Computed values

At the r2SCAN level, ScHfPd4Ga2 in P-6m2 shows an optical absorption per unit volume of a small spherical particle in water between 400 and 700 nm of 17 μm²/μm³ and an optical absorption per unit volume of a small spherical particle in water between 700 and 1350 nm of 6.9 μm²/μm³.
According to r²SCAN+rVV10, Y6InSe5 in C2/m has an yttrium 4d density of states at the Fermi energy per eV per yttrium atom of 0.59, an indium 5s density of states at the Fermi energy per eV per indium atom of 0.004, an indium 5p density of states at the Fermi energy per eV per indium atom of 0.31 and a selenium 4p density of states at the Fermi energy per eV per selenium atom of 0.070.
At the r²SCAN shifted to the HSE06 gap level, Rb2CuFe(CN)6 in I4/mmm shows an E_onset (direct absorption, α = 1/μm) of 5.88 eV, a computed blueshift of the absorption onset from the bandgap of 2.23 eV, an E_onset (direct absorption, α = 10/μm) of 5.97 eV, an α at 589 nm (direct transitions only) of 0.00 per μm and a photovoltaic efficiency limit of a 0.5 μm film from direct optical transitions of 0.0 %.
At the r2SCAN level, Mg3Ni6Si2 in Im-3m shows a C11 of 181 GPa, a C12 of 77.0 GPa and a C44 of 95.7 GPa.
According to r²SCAN+U, Ra2HoCu2CoO7 in Pmmm (remark: 4f levels left out) has an E_hull of 32 meV/atom, a density ρ of 8.38 g/cm^3 and a total magnetic moment μ_tot excluding 4f electrons of 0.00 μB per formula unit.
At the r2SCAN level, Rh3Zn2Si2 in R-3m shows a V/N of 14 A^3/atom.
At the r²SCAN+rVV10 level, CrTiTe4 in C2/m shows a total magnetic moment per atom of 0.4 μB per atom.
According to r²SCAN + spin-orbit coupling, Cu3NbSe3S in R3m has a spin splitting of the valence band of 0.00 meV, a spin-splitting parameter α of the valence band of 0.09 eV Å, a spin splitting Δ_CB of 0.00 meV and a coefficient α of the linear-in-k spin splitting in the conduction band of 0.07 eV Å.